{"formula": "S3 Sn1 Sr2", "sg": "C2/c", "xc": "SG4", "remark": "doubtful: it includes the strain energy of another functional's geometry", "heat of formation [eV per atom]": -1.52}
{"formula": "Te6 Ti2 Zr1", "sg": "P-31m", "xc": "SCAN+rVV10", "remark": "doubtful: it includes the strain energy of another functional's geometry", "heat of formation [eV per atom]": -0.82}
{"formula": "Ge1 S1 Se1", "sg": "Pmm2", "xc": "optB88-vdW", "remark": "doubtful: it relaxed to a cell whose proportions differ from the given one's by over 8%", "heat of formation [eV per atom]": -0.30}
{"formula": "Ge4 Pd2 Pt1", "sg": "R-3m", "xc": "GGA-PBEsol", "heat of formation [eV per atom]": -0.36}